First-principles data

crystal & symmetry & system & theory & remark & result \\
\hline
BaLa$_{2}$Te$_{4}$ & Cmcm & neutral H interstitial, supercell size: 28 atoms & r2SCAN+D3(BJ) & - & calculated largest gap near E$_{F}$ 0.623 eV; calculated HOMO-LUMO gap 0.000 eV \\
Mg2Pb4S5Se & Pmm2 & neutral S vacancy (site 2 of 5), 24-atom cell & LC-ωPBE & - & calculated largest gap near E$_{F}$ 4.322 eV; calculated HOMO-LUMO gap 4.322 eV \\
Be$_{2}$Cd$_{2}$Zn$_{3}$S$_{7}$ & Cm & neutral Zn-on-Be antisite (site 1 of 2), supercell size: 42 atoms & DFT-LDA & - & calculated largest gap near E$_{F}$ 1.881 eV; calculated HOMO-LUMO gap 1.881 eV \\
Cd$_{2}$GeAs$_{4}$ & Pnma & Zn at the Cd position, 1 of 8 replaced & DFT (PBEsol) & - & calculated largest gap near E$_{F}$ 0.302 eV; calculated HOMO-LUMO gap 0.302 eV \\
Cd$_{5}$Zn$_{3}$S$_{6}$Te$_{2}$ & R3m & Hg at the Cd position (site 5 of 5), 1 of 15 replaced & hybrid DFT (HSE06) & - & calculated largest gap near E$_{F}$ 0.337 eV; calculated HOMO-LUMO gap 0.337 eV \\
Zn$_{6}$S$_{3}$Se$_{2}$Te & Cm & neutral Te-on-Se antisite (site 1 of 2), supercell size: 36 atoms & r2SCAN+D3(BJ)-ATM & - & calculated largest gap near E$_{F}$ 1.613 eV; calculated HOMO-LUMO gap 1.613 eV \\
GaAl5P4As2 & Cm & C substituting for P (site 1 of 4), 8.33% C & DFT (PBEsol) & - & calculated largest gap near E$_{F}$ 1.375 eV; calculated HOMO-LUMO gap 0.000 eV \\
KMnCO3F & P-6c2 & - & hybrid DFT (HSE06) & not the ground state & calculated largest gap near E$_{F}$ 4.458 eV; calculated HOMO-LUMO gap 4.458 eV; largest local magnetic moment (spin contribution) 4.412 Bohr magnetons \\
Cd$_{7}$ZnS$_{5}$Se$_{3}$ & P3m1 & - & B3PW91 & - & calculated largest gap near E$_{F}$ 1.974 eV; calculated HOMO-LUMO gap 1.974 eV \\
Mg$_{3}$Cd$_{3}$S$_{4}$Te$_{2}$ & P3m1 & - & RS-DDH & - & calculated largest gap near E$_{F}$ 1.198 eV; calculated HOMO-LUMO gap 1.198 eV \\
Al$_{6}$P$_{2}$As$_{3}$Sb & Pmm2 & - & r2SCAN+D3(BJ)-ATM & - & calculated largest gap near E$_{F}$ 1.176 eV; calculated HOMO-LUMO gap 1.176 eV \\
ZnInAlO$_{4}$ & Cmcm & - & GW (G₀W₀@r2SCAN) & - & calculated largest gap near E$_{F}$ 3.594 eV; calculated HOMO-LUMO gap 3.594 eV \\
LaSbO4 & C2/c & P substituting for O (4-fold site), 1 in 16 & WC & - & calculated largest gap near E$_{F}$ 0.360 eV; calculated HOMO-LUMO gap 0.182 eV \\
Sr$_{3}$Bi$_{2}$ & R$\bar{3}$c & - & DSH & - & calculated largest gap near E$_{F}$ 1.289 eV; calculated HOMO-LUMO gap 1.289 eV \\
Ag$_{2}$SiTe$_{3}$ & Cm & Pb at the Ag position, 1 of 12 replaced & OFR2 & - & calculated largest gap near E$_{F}$ 0.285 eV; calculated HOMO-LUMO gap 0.000 eV \\
Ba$_{3}$CrO$_{5}$ & I4/mcm & neutral Ba vacancy (8-fold site), supercell size: 36 atoms & hybrid DFT (HSE06) & doubtful & calculated largest gap near E$_{F}$ 1.133 eV \\
Mo$_{3}$S$_{5}$Te & - & 2D sheet & DFT-LDA & - & calculated largest gap near E$_{F}$ 1.649 eV; calculated HOMO-LUMO gap 1.649 eV \\
SrUSe$_{2}$O$_{8}$ & P$\bar{1}$ & neutral O vacancy (site 3 of 8), supercell size: 24 atoms & DFT (PBEsol) & - & calculated largest gap near E$_{F}$ 1.317 eV; calculated HOMO-LUMO gap 0.897 eV \\
Ga$_{4}$AlAsSb$_{4}$ & Imm2 & neutral Ga vacancy (site 1 of 4), supercell size: 30 atoms & hybrid DFT (HSE06) & - & calculated largest gap near E$_{F}$ 0.651 eV; calculated HOMO-LUMO gap 0.000 eV \\
Ga$_{2}$AlAs$_{3}$ & R3 & In at the Al position (site 2 of 2), 1 of 4 replaced & DFT-LDA & - & calculated largest gap near E$_{F}$ 0.371 eV; calculated HOMO-LUMO gap 0.371 eV \\
double perovskite Sr$_{2}$AlTaO$_{6}$ & - & Se at the O position, 1 of 24 replaced & SCAN0 & - & calculated largest gap near E$_{F}$ 5.567 eV; calculated HOMO-LUMO gap 5.567 eV \\
MgBeCd$_{2}$Te$_{4}$ & Cm & - & DD-r2SCANH & - & calculated largest gap near E$_{F}$ 2.690 eV; calculated HOMO-LUMO gap 2.690 eV \\
CaC$_{2}$-III & C2/m & B at the C position (5-fold site), 1 of 16 replaced & hybrid DFT (HSE06) & - & calculated largest gap near E$_{F}$ 1.699 eV; calculated HOMO-LUMO gap 1.699 eV; net magnetic moment of the simulation cell (spin only) 1 Bohr magnetons; largest local magnetic moment (spin contribution) 0.371 Bohr magnetons \\
Nb$_{2}$Mo$_{3}$S$_{7}$Se$_{3}$ & - & 2D sheet & HISS & - & calculated largest gap near E$_{F}$ 1.314 eV; calculated HOMO-LUMO gap 0.649 eV \\